{"formula": "4H-SiC(000-1), with one H on each top C atom, after replacing 9.2 H per nm² by Cl", "case": "removal of one surface atom as SiCl4(g), 0.98 nm² cell", "xc": "RPBE//r²SCAN+rVV10", "remark": "not checked against measurements; a rebuilt layer, which a real surface needn't reach; an upper bound; on the hexagonally stacked one of this polytype's two terraces", "E_removal (easiest site found, any ligands from the surface) [eV]": 4.16}
{"formula": "surface formed by adsorbing HF on bare rutile SnO2(110) at an areal density of 4.7 nm⁻²", "case": "removal of one surface atom as H2O(g), cell area 1.29 nm²", "xc": "RPBE//r²SCAN+rVV10", "remark": "not checked against measurements; an upper bound; sensitive to the slab's thickness", "E_removal (easiest site found, any ligands from the surface) [eV]": 2.41}
{"formula": "F adsorbed on clean HfN(100), coverage 1.2 nm⁻²", "case": "removal of one surface atom as HfF(g), cell area 0.81 nm²", "xc": "RPBE//r²SCAN+rVV10", "remark": "not checked against measurements; an upper bound", "E_removal (easiest site found, any ligands from the surface) [eV]": 6.77}
{"formula": "Al(100) slab, initially bare, with I surface coverage of 6.3 atoms per square nanometre", "case": "removal of one surface atom as AlI3(g), cell area 1.27 nm²", "xc": "r²SCAN+rVV10", "remark": "not checked against measurements; a rebuilt layer, which a real surface needn't reach; an upper bound", "E_removal (easiest site found, any ligands from the surface) [eV]": 2.60}